InTaO₄ (indium tantalate) (Cmcm, No. 63), -0.8% biaxial strain in the (001) plane / optB88-vdW / m_e* 0.60 m₀